DFT results

Sc4AlN5 (space group C2/m), neutral N vacancy (next to 6 Sc), 30-atom cell, from the pure elements by DFT-r2SCAN (remark: doubtful: it includes the strain energy of another functional's geometry) -> formation energy 4.33 eV